DFT results

1. α-cristobalite SiO2(101) with 4.9 single silanols per nm², reaction O-La(iPrCp)2* + H2O + H2O → O-La(iPrCp)(OH)* + iPrCpH + H2O (co-reactant's ligand exchange; following O-H* + La(iPrCp)3 → O-La(iPrCp)2* + iPrCpH; the grafted La is bonded to two O and two OH of the surface), 1.63 nm² cell: r²SCAN+rVV10 ZPE correction to the activation energy relative to the adsorbed state -0.18 eV, vibrational zero-point contribution to the saddle-point energy relative to the reactants at infinite separation 0.04 eV, zero-point correction to the co-adsorption energy of both molecules before reaction 0.23 eV, ZPE(separated products) − ZPE(separated reactants) 0.04 eV